DFT results

- Hf<sub>2</sub>Si<sub>3</sub>CGe<sub>4</sub> (R3m, #160): GGA-PBE average volume per atom 18.1 Å3/atom